Calculated properties

Li5Cl4Br (Immm), neutral Cl interstitial, 30-atom cell, from the pure elements; PBEsol; defect formation energy: 2.2 eV
Ti2HfCN2 (P3m1), Nb substituting for Ti (next to 6 N), under +1% of biaxial strain in the (0001) plane, 12.5% Nb; PBE; density of states within about 0.4 eV of the Fermi level: 0.353 states/eV per atom
PbZr$_3$Ba$_4$O$_{12}$ (Im$\bar{3}$m); LDA; energy of formation: -3.3 eV per atom
rock-salt ScN (Fm-3m), (001) surface, 6.7 Å film; SevenNet-0 (machine-learned potential); surface energy: 1.2 J/m²
RuRh (R-3m), neutral O interstitial, 32-atom cell; PBE; density of states within about 0.4 eV of the Fermi level: 1.160 states/eV per atom
Nb$_4$N$_3$ (Fmmm); SCAN; density of states within about 0.4 eV of the Fermi level: 0.353 states/eV per atom
MnVO4, (100) film, about 10 Å thick ({110} on the underlying tetragonal axes); PBE; net moment: 0.7 μB per atom
cubic lithium bismuthide (Fm$\bar{3}$m), point defect $\mathrm{Cd_{Li}}$ (next to 4 Bi and 4 Li), 1 in every 24 substituted; PBE+D3(BJ) (remark: doubtful: it includes the strain energy of another functional's geometry); substitution energy: 1.6 eV
zircon-type ScAsO4 (I41/amd); MACE-MPA-0 (machine-learned potential); energy of formation: -2.4 eV per atom
Li$_6$Sb$_2$Se$_5$S (P1); PET-OMat-S (machine-learned potential); volume: 23 Å³ per atom
Cd$_2$BeMg$_2$Te$_5$ (R3m); PBE; elastic Debye temperature: 180.3 K
Hf2InC MAX phase (P63/mmc), neutral Hf-on-In antisite, 32-atom cell, from the pure elements; PBE; defect formation energy: 1.5 eV